| compound | space group | case | method | remark | result |
|---|---|---|---|---|---|
| a free-standing (111) film of 5 cation layers cut from monoclinic (P21/c) ZrO2 | - | with 4 × (O replaced by 2 F) on each face per 49 Å² cell | r2SCAN+rVV10 | not checked against measurements | separation of cation layers 1 and 2 (layer 1 outermost, mean of the two faces) 2.919 Å; separation of cation layers 2 and 3 (layer 1 outermost, mean of the two faces) 2.839 Å |
| monoclinic hafnium(IV) oxide | - | point defect Ca_{Hf}, q = -2, defect density 1×10²⁰ cm⁻³, without phonon-carrier scattering | PBEsol (partly with r2SCAN force constants) + T-matrix and Boltzmann transport | the same calculation in r2SCAN missed its lab check on dopants that give free carriers; the defect's scattering is probably a little low; the host's anharmonic force constants fit less well than usual | average phonon-defect scattering rate at 1.5 THz due to force-constant changes only 2.2 ns⁻¹; average phonon-defect scattering rate at 2 THz due to force-constant changes only 7.9 ns⁻¹; average phonon-defect scattering rate at 3 THz due to force-constant changes only 32 ns⁻¹; average phonon-defect scattering rate at 4 THz due to force-constant changes only 48 ns⁻¹; average phonon-defect scattering rate at 6 THz due to force-constant changes only 75 ns⁻¹; average phonon-defect scattering rate at 8 THz due to force-constant changes only 71 ns⁻¹ |
| cubic zinc telluride (ZnTe) | #216 | extrinsic-type stacking fault on the (111) plane | r²SCAN | not checked against measurements | fault energy per unit area 22.1 mJ/m²; unrelaxed fault energy 22.8 mJ/m² |
| NH₃ on F- and NH-terminated β-Si₃N₄(0001) (6.0 and 6.0 per nm², respectively) | - | molecular adsorption, coverage 0.67 nm⁻² | RPBE-D3//r2SCAN+rVV10 | not checked against measurements | energy of adsorption, negative when adsorption is favorable -0.41 eV |
| amorphous Ga-Zn oxide (Ga:Zn = 1:2) | - | Zn atom (with a share of the trapped electrons; neighbours O at 1.95 and 2.09 Å; nearest metal Ga at 2.49 Å; 1.45 Å from the defect) at an O vacancy (charge 0; the missing O was bonded to 1 Ga and 2 Zn; nearest metals Zn at 1.4 Å, Ga at 1.5 Å, Zn at 2.2 Å, Ga at 3.2 Å and Ga at 3.5 Å) | r²SCAN | such values missed their lab check; a learned potential made the glass | ⁶⁷Zn C_Q 37.7 MHz; quadrupolar asymmetry 0.62 |
| clean (110) surface of molybdenum | - | bis(ethylbenzene)molybdenum adsorbed on a full inhibitor layer of bis(dimethylamino)dimethylsilane (bound by SiMe2(NMe2)2 → SiC6H17N2* + ½ H2; 2.0 per nm²), less one molecule per cell,, 1.54 nm² supercell | r2SCAN+rVV10 | not checked against measurements; a structure isn't fully relaxed | molecular ΔE_ads (negative for binding) -1.88 eV |
| orthorhombic scandium monosilicide (ScSi) | #63 | 0.2 at.% Sc-rich | RPBE + dilute-defect thermodynamics | the same calculation in r2SCAN missed its lab check on diffusion in compounds | apparent activation energy for diffusion parallel to c by the Sc vacancy mechanism at 300 °C, formation and migration energies combined 5.60 eV; apparent activation energy for diffusion parallel to c by the Si vacancy mechanism at 300 °C, formation and migration energies combined 0.97 eV; Q_eff ∥ c (300 °C, Sc antisite-vacancy pair, formation + migration) 1.74 eV; total effective activation energy along c for diffusion by vacancy pairs (divacancies) at 300 °C, formation plus migration 4.41 eV; c-axis effective activation energy for diffusion mediated by Sc interstitials at 300 °C, E_f + Em 4.78 eV; c-axis effective activation energy for diffusion mediated by Si interstitials at 300 °C, E_f + Em 5.88 eV |
| Co(CO)3(NO) adsorbed on Si-terminated CoSi2(111) | - | - | detailed balance with unit sticking on r2SCAN+rVV10//rev-vdW-DF2 | the same calculation in rev-vdW-DF2 missed its lab check on binding energies | log10 of the desorption rate constant in s⁻¹ at 200 °C 12.4; log10 of the desorption rate constant in s⁻¹ at 300 °C 13.1; log10 of the desorption rate constant in s⁻¹ at 400 °C 13.5 |